With r²SCAN-D4//ωB97X-D3(BJ), we obtain for the homogeneous gas-phase protolytic reaction between NbBr5 and H2O2 producing Nb(OOH)Br4 and HBr (remark: the same calculation in ωB97M-V missed its lab check on transition metals' reaction enthalpies) a 298 K reaction enthalpy of -35.0 kJ mol⁻¹. Calculations on a Zn atom (neighbours O at 1.83, 1.85 and 1.88 Å; nearest metal Zn at 2.79 Å; 2.27 Å from the defect) at an O vacancy (charge +2; the missing O was bonded to 2 In and 2 Zn; nearest metals Zn at 2.3 Å, Zn at 2.4 Å, In at 2.5 Å, In at 2.6 Å and Zn at 2.9 Å) in amorphous InZnO_x (In/Zn = 1/3) with r²SCAN (remark: such values missed their lab check; a learned potential made the glass) yield a C_Q(⁶⁷Zn) of 63.2 MHz and an electric field gradient asymmetry parameter of 0.17. With r²SCAN+rVV10, we obtain for a NiAl(001)/PbZr0.5Ti0.5O3(001)/NiAl(001) capacitor (P4mm film, Ni-terminated electrodes) under short-circuit boundary conditions (16 cation planes thick, ending in (Zr,Ti)O2 below and PbO above, ordered alloy, CsCl-type NiAl strained to fit the film, abrupt single-domain model, polarized away from the top interface, planes counted from the interface that the polarization points away from) (remark: not checked against measurements) a cation–anion polar displacement along the film normal in cation plane 1 of 0.43 Å, a cation–anion polar displacement along the film normal in cation plane 2 of 0.25 Å, a cation–anion polar displacement along the film normal in cation plane 3 of 0.37 Å, a cation–anion polar displacement along the film normal in cation plane 4 of 0.28 Å, a cation–anion polar displacement along the film normal in cation plane 5 of 0.37 Å and a cation–anion polar displacement along the film normal in cation plane 6 of 0.28 Å. With r²SCAN, we obtain for As diffusing interstitially in tetragonal HfO4Si (I4_1/amd) (path: the lowest for long-range travel, charge +3) (remark: a rival form or path lies close; not checked against measurements) a migration energy E_m at ΔV/V_0 = -1.5% (hydrostatic) of 1.445 eV, a migration energy E_m at ΔV/V_0 = +1.5% (hydrostatic) of 1.504 eV, an activation energy for migration under -2% biaxial strain in the (001) plane of 1.256 eV, an activation energy for migration under +2% biaxial strain in the (001) plane of 1.642 eV, a migration energy at -1% strain under uniaxial stress along [100], most favorable orientation of 1.411 eV and a migration energy at +1% strain under uniaxial stress along [100], most favorable orientation of 1.495 eV. With rev-vdW-DF2 on r²SCAN+rVV10 geometries, we obtain for the reaction As-Se + HCl → As-Cl + H-Se of one molecule with one As-Se bond in a-As2Se3 (single 2.42 Å bond picked for low TS energy, attacked As 3-fold coordinated by Se, leaving Se 2-fold coordinated by As, bond angle at that Se 105°) (remark: not checked against measurements; a learned potential made the glass) an insertion energy of the intact molecule from the gas phase to a site beside the bond in the empty glass of -0.42 eV. With HSE06, we obtain for In_Hf near the a-HfO2/a-InGa3Zn2O8 interface (layer: amorphous HfO2, distance from interface 2: 2.2 Å, bonded atoms: 6 O) (remark: one site in one model; involves a charge at which the stack's own anions bond to each other; this method missed its lab check; includes rebonding) a 1D configuration coordinate offset ΔQ, charge states +1/-1 of 15.6 amu^½ Å. Calculations on Al≡C3 in place of •Si≡C3 near the {0001} 4H-SiC–SiO2 interface (distance from interface 1 0.8 Å, within 4H-SiC, (0001) Si-face in contact with SiO2) with r²SCAN (remark: one site in one model; one charge is only metastable; the same calculation in HSE06 missed its lab check) yield an E(0/-1) − E_V in terms of the 4H-SiC valence band edge of 3.11 eV. Calculations on a surface O atom (bonded to Zn, and to Ta of the adsorbate; 0.6 Å above the adsorbate-free surface's top heavy atom) beside the adsorbed product of the step O-H* + Ta(NMe2)5 → O-Ta(NMe2)4* + HNMe2 on hydroxyl-terminated wurtzite ZnO(0001) with bridging OH at a surface density of 5.6 nm⁻² (adsorbed at a surface density of 0.92 × 10¹⁴ per cm²) with r²SCAN+rVV10 (remark: the slab has an unscreened polarization field; the product may have lower forms) yield a r(O-Zn) of 1.91 Å and a surface–adsorbate O–Ta bond length of 1.86 Å. Calculations on a defect pair of P substituting for N and interstitial Be in hexagonal GaN (charge +1, spin 1/2, about Cs symmetry, nucleus: Ga with 4 N at 1.93 to 1.94 Å, 4.57 Å from the atom with the most spin) with DD-PBE0 on HSE06 geometries (remark: this charge is never the stable one; the isotropic part lacks core polarization) yield an isotropic hyperfine parameter a(⁶⁹Ga) of 56.8 MHz and a ⁶⁹Ga anisotropic hyperfine parameter b (A∥ = a + 2b) of 2.44 MHz. Calculations on Ni substituting for Zr in monoclinic O2Zr (P2_1/c) (Q = +2, S = 1, ~C1) with DD-PBE0 on HSE06 geometries (remark: a lower, rearranged state exists) yield a net spin magnetization summed over all Ni sites of -0.03 electrons, a net spin magnetization summed over all O sites of 2.09 electrons and a net spin magnetization summed over all Zr sites of -0.06 electrons. With r²SCAN, we obtain for ZnSe (F-43m) with a substitutional bromine concentration of 1.4×10²¹ cm⁻³ (6.25% of the selenium sublattice) (host at its undoped r2SCAN lattice constants, with an ordered array of neutral impurities) (remark: the same calculation in HSE06 missed its lab check) a spin-orbit correction to the optical effective mass m*_opt in a rigid-band model of the pristine host at equal electron density of 0.0 %. With rev-vdW-DF2, we obtain for Si3H8 adsorbed on the CH3-precovered Si-terminated NbSi2(10-12) surface (7.8 CH3/nm²) (surface cell area 1.53 nm²) (remark: this method missed its lab check on clean surfaces; the surface itself rearranges; it may split as it lands; may include a further rebuilding of the surface) an adsorption energy E_ads (negative = bound) of -0.41 eV. With PBE0-D3(BJ)/SMD//B3LYP-D4, we obtain for the wet-etch scission of the Si-O linkage of the low-k or silane-monolayer model cluster Si(C(CH3)3)(OH)2-OSiH3 by HF (3 additional explicit water molecules, 1 M etchant, associative mechanism) (remark: this method missed its lab check) an activation free energy at 25 °C (largest rise from the reactants or any earlier minimum) of 81.1 kJ mol⁻¹ and a log10 of the pseudo-first-order Eyring rate constant per bond in s⁻¹ at 25 °C and 1 mol/L etchant of -1.4. Calculations on B adlayer on the Ir(100) surface (surface cell area 1.19 nm²) with r²SCAN+rVV10//rev-vdW-DF2 (remark: the surface itself rearranges; may be far too high, as forms that rebuild the surface were set aside) yield an E_f per adsorbate at 19.3 nm⁻² (average, referenced to BH3(g) and H2(g)) of -1.78 eV. With PBEsol, we obtain for Ru (hcp) sigma-7 (21-30)[0001] symmetric tilt boundary containing Ar (1 solute atom per 0.61 nm²) (remark: the same calculation in r2SCAN missed its lab check) a segregation energy at the preferred site with respect to the substitutional position in bulk Ru (negative = exothermic) of -3.00 eV. With PBEsol on HSE06 geometries, we obtain for a defect pair of Sc substituting for Al and Zr substituting for Al in wurtzite AlN (P6_3mc) (charge state -1, S = 1, approximately Cs symmetry) a net spin magnetization summed over all Al sites of 0.33 electrons, a net spin magnetization summed over all N sites of 0.45 electrons, a net spin magnetization summed over all Sc sites of 0.45 electrons and a net spin magnetization summed over all Zr sites of 0.77 electrons.